Calculated properties

DFT (r2SCAN) run on FeCo2B (Pnma) finished: average interband ε_2 from 800 to 2500 nm = 50.8, mean absorption cross section per unit volume of a small sphere in water at wavelengths from 700 to 1350 nm = 3.9 μm² per μm³, mean absorption cross section per unit volume of a small sphere in water at wavelengths from 400 to 700 nm = 13.2 μm² per μm³
DFT (r2SCAN) run on CoGeSi (F-43m) finished: width of the hyperbolic energy window = 0.00 eV, chroma C* = 13, CIELAB L* = 65.3, redness (a*) = 2, colour coordinate b* = -13, minimum plasma frequency over polarization directions = 6.29 eV
DFT (r2SCAN) run on Hf2Mn3Ir (R-3m) (remark: the magnetic order is undecided) finished: largest atom-resolved magnetic moment = 3.09 μ_B, saturation magnetisation μ_0M_s = 0.00 T, magnitude of the spin polarization at the Fermi level = 0.00 %, energy gain of the FM state over the most stable alternative spin configuration = -54 meV per magnetic atom
r2SCAN, from the optical spectrum run on antiperovskite Mn4N (Pm-3m) finished: plasma frequency of the Drude term = 3.26 eV
DFT (r2SCAN) run on Zr8Sn (Cmcm) finished: formation energy = -0.1 eV per atom
an independent-particle absorption spectrum (r2SCAN, shifted to HSE06's gap) run on wurtzite InP (P63mc) finished: computed absorption onset relative to the band gap = 0.08 eV, birefringence Δn at 589 nm = 0.077, refractive index at 589 nm = 3.30; vs measured: InP (F-43m): refractive index 3.549 (at 619.9 nm, spectroscopic ellipsometry)
DFT (r2SCAN) run on RuIr3O8(211) surface (Immm) finished: work function Φ = 5.3 eV
derived from AMSET without the carriers' screening of phonons (r2SCAN's bands fitted to HSE06's, with spin-orbit coupling), and from the phonons' Boltzmann equation (r2SCAN) run on columbite-type CaNb2O6 finished: ZT_max (n-type, T = 900 K, κ_ph scaled from 300 K) = 0.0579
DFT (r2SCAN) run on NbReSi (P-62m) finished: formation energy = -0.6 eV per atom
r2SCAN+U run on MgGaCrO4 (P4122) (remark: without scattering by spins) finished: lattice thermal conductivity along the a axis at room temperature from the Boltzmann transport equation with r2SCAN+U = 48.00 W m⁻¹ K⁻¹, b-axis κ_L at room temperature from the phonon BTE with r2SCAN+U = 48.00 W m⁻¹ K⁻¹, κ_L along c at room temperature (r2SCAN+U, phonon BTE) = 48.52 W m⁻¹ K⁻¹, largest principal value of the r2SCAN+U BTE lattice thermal conductivity tensor at room temperature = 48.52 W m⁻¹ K⁻¹, average lattice thermal conductivity of the isotopically pure crystal at room temperature (BTE, r2SCAN+U) = 49.20 W m⁻¹ K⁻¹
r2SCAN+U with the gap of HSE06, with independent particles run on K2Mn3(HPO3)4 (R-3m) finished: imaginary part of the film's refractive index at 193 nm = 0.02, thin-film refractive index (n) at λ = 193 nm = 1.92
DFT (PBEsol) run on Nb3Pd(112) surface (Cmmm) finished: work function Φ = 4.6 eV